Computed values

## HfSnPtS$_{6}$, nanosheet
r2SCAN results
electron affinity: 4.96 eV

## LaYIrGa [#38]
PET-OMat-S (machine-learned potential) results
shear modulus (Hill average): 17.53 GPa
Young's modulus (Hill average): 48.79 GPa
Poisson's ratio (Hill average): 0.391
longitudinal speed of sound in a polycrystal: 3.431 km/s
transverse speed of sound in a polycrystal: 1.449 km/s
elastic Debye temperature: 168.3 K

## Pt6Ni2Al, (001) film, about 8 Å thick (on the ordered crystal's own axes), with Rh for the outermost Pt
HSE06 results
work function: 4.66 eV

## CaGaAl2 [Pnma], (001) surface, 5.6 Å film
PET-OMAD-S (machine-learned potential) results
surface energy: 0.82 J/m2

## Pd$_{7}$Ni [#225], neutral Pd vacancy (next to 2 Ni and 10 Pd), 32-atom cell, Ni-rich
r2SCAN results
remark: doubtful: the cells may be in different spin or electronic states, so their differences needn't come from the stated change
defect formation energy: 0.93 eV

## CoPd [#164], (10-10)-oriented surface, 9.1 Å film
WC results
density of states within about 0.2 eV of the Fermi level: 1.346 states/eV per atom
spin polarisation near the Fermi level: -58.38 %
largest spin moment on one atom: 1.949 μB

## Pd$_{5}$InSe [#123], Br substituting for Se, 1 in 4
PBEsol results
density of states within about 0.4 eV of the Fermi level: 0.448 states/eV per atom

## rhombohedral As$_{2}$Te$_{3}$, nanosheet, 1 layer
MVS results
mean electron mass: 0.14 m_e